At the r2SCAN level, Sc2ZnB2 (space group Cmmm) shows an ε<sub>1</sub> at 633 nm of 4.4 and an ε″(633 nm) of 7.9.

According to r2SCAN, rhombohedral Mg<sub>2</sub>Cu<sub>3</sub>Zn intermetallic (space group R-3m, no. 166) has a V<sub>zz</sub> at the Mg nucleus of -0.02 ×10²¹ V/m², a V<sub>zz</sub> at the Cu nucleus of -5.00 ×10²¹ V/m², an EFG asymmetry parameter η at the Cu site of 0.34, a magnitude of C<sub>Q</sub>(Cu) of 26.6 MHz, a highest pure quadrupole resonance frequency of copper of 13.6 MHz and a V<sub>zz</sub> at the Zn nucleus of -6.16 ×10²¹ V/m².

According to r2SCAN, rhombohedral Tl<sub>6</sub>TeO<sub>12</sub> (space group R-3, no. 148) has a ⟨q<sub>Bader</sub>⟩(Tl) of 1.67 e, a ⟨q<sub>Bader</sub>⟩(Te) of 3.38 e and a ⟨q<sub>Bader</sub>⟩(O) of -1.12 e.

According to r2SCAN, tetragonal Mg<sub>3</sub>MoPd<sub>12</sub> intermetallic (space group P4/mmm, no. 123) has an electron occupation of the 4d subshell per molybdenum atom of 5.0, a band center ε_4d − E<sub>F</sub> of occupied Mo states of -3.14 eV, an electron occupation of the 4d subshell per palladium atom of 9.4 and a band center ε_4d − E<sub>F</sub> of occupied Pd states of -2.76 eV.